First-principles data

Within GGA-PBE, HfTi$_{3}$N$_{4}$ (C2/m) is found to have a density of electronic states g(E) within roughly 0.4 eV on either side of the Fermi level of 0.401 states/eV per atom.
Within DFT-LDA, a neutral Si-site vacancy ($\mathrm{V_{Si}}$) (site 1 of 2) in Pd$_{2}$Si (P31m) (27-atom supercell, Pd-rich conditions) (remark: doubtful: it includes the strain energy of another functional's geometry) is found to have an E$_{f}$ of 1.10 eV.